| compound | symmetry | system | functional | result |
|---|---|---|---|---|
| LiBC | P6₃/mmc | - | r²SCAN+rVV10 | calculated Kane energy at the minimum direct band gap 7.79 eV |
| Au₂GeS₃ | Cmc2₁ | - | r²SCAN | formation energy -0.20 eV atom⁻¹ |
| yttrium niobium oxide YNb₃O₆ | P6̄2m | - | r²SCAN | calculated band gap 1.43 eV |
| Zn₂PF | P2₁ | - | r²SCAN+rVV10 | orientation-averaged dn/dp -2.02 10⁻³ per GPa; max. stress optical coefficient (SOC) 30.9 per TPa; highest AO figure of merit for longitudinal acoustic waves 14.43 10⁻¹⁵ s³/kg; max. Brillouin FOM (n⁷p²/ρv) 247.7 10⁻⁹ m² s/kg |
| HgMoO4 | C2/c | - | r²SCAN, of the electrons alone, at long wavelengths | refr. index 2.230; birefringence magnitude 0.342 |
| CuWO₂(AsO₄) | Pnma | - | r²SCAN | formation energy -1.58 eV atom⁻¹ |
| sodium silver antimonide NaAg₂Sb | Cmcm | - | phonons alone in PBEsol, at 300 K | electron mean free path λ (300 K) 6.8 nm |
| CaLa3ON3 | Pmm2 | - | r²SCAN+rVV10 | formation energy -1.97 eV atom⁻¹ |
| sodium nickel rhodium germanide Na₂NiRhGe₂ | P4̄m2 | - | GGA-PBEsol | atomic volume 18.4 Å^3/atom |
| barium strontium calcium telluride BaSrCa₂Te₄ | P6₃/mmc | - | r²SCAN+rVV10 | net spin moment 0.00 μ_B/atom |
| Ta4NiSi | P4/nbm | - | LDA | ρ 14.77 g cm⁻³; density of states at the Fermi level 0.47 per eV per atom |
| LiGeI₃ | R3c | - | HSE | calculated minimum direct energy gap 2.04 eV |
| Rb2PtH6 | Fm-3m | - | r²SCAN | dS/dΩ of the strongest Raman line within 1800–2800 cm⁻¹ 207.0 10⁻⁹ per cm and steradian |
| RbSCN | Cm | - | HSE | calculated band gap 5.37 eV |
| magnesium thallium arsenide MgTlAs | R3̄m | - | r²SCAN+rVV10 | atomic volume 26.3 Å^3/atom |
| LaYON | R3m | - | r²SCAN+rVV10 | ρ 6.81 g cm⁻³; ΔE vs. competing phases 40 meV/atom; cohesive energy 6.61 eV atom⁻¹; density of states at the Fermi level 0.29 per eV per atom |
| indium gallium oxide InGaO₃ | R3̄ | temperature: 300 | Boltzmann equation in PET-OMAD, on a structure that the potential relaxed and DFT didn't | wave-like tunneling fraction of κL at 300 K from the Boltzmann transport equation with a machine learning potential 4 %; four-phonon scattering fraction for heat-carrying phonons at 300 K (BTE, MLIP) 5 %; Λ50 at 300 K (phonon BTE, MLIP) 72.8 nm |
| platinum lead antimonide Pt₄PbSb₇ | R3 | - | r²SCAN with the coupling to phonons | linear specific heat coefficient at the r2SCAN level 11.68 mJ/(mol K²) |
| yttrium iodide YI | P6₃/mmc | - | a learned potential, which relaxed it where DFT didn't | MLIP-relaxed volume 28.08 Å^3/atom; formation energy ΔEf predicted by a machine-learned interatomic potential (MLIP) for its own relaxed structure -0.925 eV atom⁻¹; energy above the hull after geometry optimization with a machine-learning force field alone 175 meV/atom |
| BiSb₃O₆ | P1̄ | - | r²SCAN, of the electrons alone, at long wavelengths | refr. index 2.280; birefringence magnitude 0.190 |
| NaLaO2 | R-3m | - | r²SCAN | ρ 5.00 g cm⁻³; ΔE vs. competing phases 49 meV/atom; cohesive energy 5.51 eV atom⁻¹ |
| MgAlSiN₃ | P2₁ | - | GGA-PBEsol | highest longitudinal piezoelectric stress constant 1.86 C m⁻²; highest longitudinal piezoelectric charge constant 8.5 pC/N; maximum longitudinal piezoelectric voltage coefficient 73.9 mV m/N; highest piezoelectric charge constant in shear 10.0 pC/N; dh 1.7 pC/N; maximum thickness-extensional electromechanical coupling k_t² 10.7 % |
| cesium lead bismuth sulfide CsPbBiS₃ | P3m1 | - | HSE | calculated band gap 1.51 eV |
| rhombohedral AlF₃ | - | - | r²SCAN+rVV10 | frequency of the highest optical mode at q = 0 neglecting LO–TO splitting 699 cm⁻¹; Raman shift of the strongest line from 120 to 400 cm⁻¹ 219 cm⁻¹; dS/dΩ of the strongest Raman line within 120–400 cm⁻¹ 13.6 10⁻⁹ per cm and steradian; differential Raman cross-section per unit volume summed over all non-LO lines between 120 and 400 cm⁻¹ 14.5 10⁻⁹ per cm and steradian; fraction of the full spectrum's integrated Raman intensity due to the strongest line from 120 to 400 cm⁻¹ 93 % |